Calculated properties

LAK with a full core hole on r2SCAN geometries predicts that an O atom (neighbours In at 2.06 Å (which has 5 O), In at 2.06 Å (5 O), In at 2.11 Å (6 O); 2.77 Å from the defect) at an O vacancy (charge 0; the missing O was bonded to 3 In and 1 Ga; nearest metals Ga at 1.5 Å, In at 2.0 Å, In at 2.4 Å, In at 2.5 Å and Ga at 3.5 Å) in a-In-Ga-O (cation ratio In:Ga = 1:1) (spectrum broadened by 1 eV, photon energies calibrated using the experimental ZnO peak) (remark: such values missed their lab check; a learned potential made the glass) has an O K-edge onset energy (σ = 0.25 Mb) of 531.35 eV, an O K-edge XAS intensity-weighted average energy (IWAE, 528–548 eV) of 538.31 eV, a location of the 1st of 2 maxima in the O K-edge absorption cross-section of 532.6 eV and an energy position of oxygen K-edge XANES peak 2 of 2 of 538.3 eV.
LAK with a full core hole on r2SCAN geometries predicts that an O atom (neighbours Ga at 1.81 Å (which has 4 O), Ga at 1.85 Å (4 O), Zn at 1.96 Å (4 O)) in low-density amorphous structure of InGaZnO$_{4}$ at 4.75 grams per cubic centimetre (non-defective cell, melt-quench realization 5, spectrum broadened by 1 eV, photon energies calibrated using the experimental ZnO peak) (remark: such values missed their lab check; a learned potential made the glass) has an O K-edge onset energy (σ = 0.25 Mb) of 532.77 eV, an O K-edge XAS intensity-weighted average energy (IWAE, 528–548 eV) of 538.69 eV and an O K-edge XAS peak position (only peak) of 535.3 eV.
LAK with a full core hole on r2SCAN geometries predicts that an O atom (neighbours Ga at 1.78 Å (which has 4 O), Ga at 1.79 Å (4 O)) in amorphous In-Ga oxide (In:Ga = 1:5) (defect-free, quenched sample 6, 1 eV broadening, energy scale calibrated to ZnO's measured peak) (remark: such values missed their lab check; a learned potential made the glass) has an O K-edge onset energy (σ = 0.25 Mb) of 531.58 eV, an O K-edge XAS intensity-weighted average energy (IWAE, 528–548 eV) of 538.28 eV, a location of the 1st of 3 maxima in the O K-edge absorption cross-section of 534.6 eV, an energy position of oxygen K-edge XANES peak 2 of 3 of 537.7 eV and an energy of the 3rd of 3 absorption maxima at the oxygen K edge of 543.9 eV.